Calculated properties

Within r2SCAN, Hf2C [R-3m] is found to have a (ρλ)_max (worst transport axis) of 15.0 ×10⁻¹⁶ Ω m². monoclinic RbRe3Br10 [C2/m, no. 12] was studied in r²SCAN with spin–orbit coupling, where its VB spin splitting equals 0.00 meV, its spin-splitting parameter α of the valence band equals 0.00 eV Å, its conduction-electron spin splitting equals 0.00 meV and its conduction band spin splitting parameter αc equals 0.00 eV Å. Within r2SCAN, orthorhombic Ba4SrCa3 [Pmn21, no. 31] (remark: metallic, and in good metals electrons carry most of the heat) is found to have a Pugh ratio (K/G) of 1.53, a speed of longitudinal sound waves of 2.73 km s⁻¹, a transverse elastic wave velocity vt of 1.61 km s⁻¹, an average speed of sound of 1.79 km s⁻¹, a θD of 139 K and an amorphous limit of the lattice thermal conductivity of 0.23 W m-1 K-1. tetragonal La2Rh4GeAs3 [P-4m2, no. 115] was studied in r2SCAN, where its EFG Vzz (La) equals -2.18 ×10²¹ V/m², its EFG asymmetry parameter η at the La site equals 0.20, its La NQCC (absolute value) equals 10.8 MHz, its maximum lanthanum nuclear quadrupole resonance (NQR) frequency equals 2.31 MHz, its EFG Vzz (Ge) equals -9.32 ×10²¹ V/m² and its EFG asymmetry parameter η at the Ge site equals 0.00. BiRhBr6 [C2] was studied in r²SCAN+rVV10, where its mean atoms-in-molecules (AIM) charge on Bi equals 1.51 e, its mean atoms-in-molecules (AIM) charge on Rh equals 0.73 e and its mean atoms-in-molecules (AIM) charge on Br equals -0.37 e. Within r²SCAN+rVV10, monoclinic Ba4RhPd [C2/c, no. 15] is found to have an elastic stiffness C11 of 34.0 GPa, an elastic stiffness C12 of 10.5 GPa, an elastic stiffness C13 of 11.8 GPa, an elastic stiffness C22 of 13.3 GPa, an elastic stiffness C23 of 1.9 GPa and an elastic stiffness C33 of 33.9 GPa. cubic TiCuAuGa [F-43m, no. 216] was studied in r2SCAN, where its number of electrons in occupied 3d states per Ti atom equals 3.0, its occupied Ti 3d band centre relative to EF equals -2.26 eV, its number of electrons in occupied 3d states per Cu atom equals 9.7, its occupied Cu 3d band centre relative to EF equals -3.23 eV, its number of electrons in occupied 5d states per Au atom equals 9.5 and its occupied Au 5d band centre relative to EF equals -5.75 eV. Within r²SCAN+rVV10, trigonal Cs2GdScSe4 [P-3m1, no. 164] is found to have an EFG Vzz (Cs) of -16.6 ×10²¹ V/m², an EFG asymmetry parameter η at the Cs site of 0.00, a Cs NQCC (absolute value) of 1.38 MHz, a maximum cesium nuclear quadrupole resonance (NQR) frequency of 0.296 MHz, an EFG Vzz (Gd) of 1.04 ×10²¹ V/m² and an EFG asymmetry parameter η at the Gd site of 0.05. orthorhombic Nb2MnRh5 [Pbam, no. 55] was studied in r2SCAN, where its largest sphere-integrated spin magnetic moment equals 3.79 μB and its stabilization energy of the best altermagnetic state over the best competing magnetic state equals -19 meV per magnetic atom. Within r2SCAN, tetragonal Fe2AuAl3 [P4/mmm, no. 123] (remark: With all its spins parallel, the crystal lies 40 meV per spin above this order in r2SCAN, which is far less than in the model. So its spins don't follow the model, and none of these values can be relied on) is found to have a mean local plus induced spin moment per Fe atom of 1.4 μB. Within r²SCAN+rVV10, monoclinic C15H10AgN5O4 [P21, no. 4] is found to have an a-axis electron effective mass of 3.5 m0 and a me*[010] of 7.4 m0. Within r2SCAN, monoclinic Cs2HPO4·2H2O [P21/c, no. 14] is found to have an electron m* at 2° relative to [10−1] of 0.43 m0, an electron m* at 6° relative to [101] of 0.47 m0 and a me*[010] of 0.50 m0. monoclinic Ba2MgPt2In3 [Cm, no. 8] was studied in r2SCAN, where its number of electrons in occupied 5p states per Ba atom equals 6.0, its occupied Ba 5p band centre relative to EF equals -13.86 eV, its number of electrons in occupied 5d states per Pt atom equals 9.2, its occupied Pt 5d band centre relative to EF equals -3.13 eV, its number of electrons in occupied 5s states per In atom equals 1.4 and its occupied In 5s band centre relative to EF equals -5.48 eV. LiAgAt2 [P3m1] was studied in r²SCAN+rVV10, where its ΔE(VB1–VB2) equals 0.00 eV. Ra2SrTeO6 [Fm-3m] was studied in r2SCAN, where its minimum tellurium–oxygen bond distance d_min equals 1.94 Å, its minimum strontium–oxygen bond distance d_min equals 2.41 Å and its minimum radium–oxygen bond distance d_min equals 3.08 Å. tetragonal ScCo2NiC [P4/mmm, no. 123] was studied in r2SCAN, where its bulk modulus K equals 188 GPa. Within r2SCAN, orthorhombic RbAg(HF2)2 [I222, no. 23] is found to have a conduction-band density-of-states effective mass of 0.60 m0, an effective density of states for electrons at T = 300 K of 1.2e+19 cm⁻³, a spacing of the two lowest CBs of 4.83 eV, a valence-band hole effective mass of 14 m0, a density of states effective mass of holes of 11 m0 and a NV (300 K) of 8.8e+20 cm⁻³. Within r²SCAN+rVV10, triclinic Bi4V2O11 [P1, no. 1] is found to have an elastic stiffness C44 of 20.5 GPa, an elastic stiffness C55 of 17.5 GPa, an elastic stiffness C66 of 16.1 GPa, an elastic stiffness C14 of 4.3 GPa, an elastic stiffness C15 of -3.4 GPa and an elastic stiffness C16 of -2.5 GPa. hexagonal Mg7Bi [P-6m2, no. 187] was studied in r2SCAN, where its ε″ (interband, 3 eV) equals 6.3 and its ε″ (interband, 5 eV) equals 1.3. Within r²SCAN+rVV10, monoclinic Tl3La2NdTe6 [C2/m, no. 12] is found to have a minimum neodymium–tellurium bond distance d_min of 3.18 Å, a minimum lanthanum–tellurium bond distance d_min of 3.22 Å and a minimum thallium–tellurium bond distance d_min of 3.45 Å. rhombohedral LaCo2Cu [R3m, no. 160] was studied in r2SCAN, where its density of states at the Fermi level equals 0.67 per eV per atom. rhombohedral Eu3SnI8 [R-3m, no. 166] was studied in r²SCAN+rVV10, where its depth of the other spin channel's band edge below the valence band maximum equals 1.97 eV and its spin splitting between the conduction band edges equals 0.00 eV. Within r²SCAN with spin–orbit coupling, monoclinic PtSiP [P21, no. 4] is found to have a VB spin splitting of 41 meV and a conduction-electron spin splitting of 80 meV. trigonal Pd7Cu4Zn [P-3m1, no. 164] was studied in r2SCAN, where its Pd 4d contribution to N(EF) in states per eV per Pd atom equals 0.37, its Cu 3d contribution to N(EF) in states per eV per Cu atom equals 0.14 and its Zn 3d contribution to N(EF) in states per eV per Zn atom equals 0.005.